* tetragonal Ti4ZnGe7 in I-4m2, no. 119: HSE06 density of states within about 0.4 eV of the Fermi level 0.309 states/eV per atom
* CsAuClF2 in C2/m: PET-MAD-S 1.6 (machine-learned potential) energy of formation -1.72 eV per atom